Calculated properties

At the PBEsol level, a (010)-oriented surface of orthorhombic silver copper sulfide (AgCuS) (space group #63) (13.4 Å film) shows an electron affinity (EA) of 4.60 eV.
According to PBE, a (10-10)-oriented surface of wurtzite cadmium selenide (space group #186) (3.8 Å film) has an electron affinity (EA) of 3.95 eV. Experimentally, CdSe (P63mc) has an electron affinity of 4.95 eV (approximate value).
At the HSE06@PBE level, a nanosheet of rhombohedral Ga2TeSe (space group #160) (2 layers) (remark: doubtful) shows an electron affinity (EA) of 4.28 eV.
At the HSE06@PBE level, the (11-20) surface of GaAl2As3 (space group P3m1) (6.0 Å film) shows an electron affinity (EA) of 4.78 eV.
At the r2SCAN+rVV10 level, a (010)-oriented surface of monoclinic LiCoF4 (space group #14) (7.2 Å film) (remark: not the ground state) shows an electron affinity (EA) of 7.07 eV.
According to PBE, a (100)-oriented surface of monoclinic Sc3Al2N5 (space group #12) (13.3 Å film) has an electron affinity (EA) of 4.64 eV.
According to HSE06@PBE, a nanosheet of hexagonal MoSeTe (space group #186) (2 layers) (remark: doubtful) has an electron affinity (EA) of 4.41 eV.
At the vdW-DF level, a (010)-oriented surface of monoclinic CdAl2SnSb4 (space group #8) (4.5 Å film) shows an electron affinity (EA) of 3.86 eV.
At the PBEsol+D3(BJ) level, a nanosheet of 2H beta-gallium selenide (1 layer) shows an electron affinity (EA) of 3.61 eV. As measured, GaSe (phase not stated) has an electron affinity of 3.35 eV.
According to LDA, a nanosheet of rhombohedral molybdenum disulfide (4 layers) (remark: doubtful) has an electron affinity (EA) of 4.55 eV. As measured, MoS2 (P63/mmc) has an electron affinity of 4 eV.
According to LDA, a nanosheet of 1T-hafnium disulfide (5 layers) has an electron affinity (EA) of 5.55 eV.
According to HSE06, the (110) surface of zinc-blende InSb (space group F-43m) (9.2 Å film) has an electron affinity (EA) of 3.56 eV. When it is measured, the electron affinity is 4.59 eV (single crystal, (110) face, photoelectric threshold minus gap).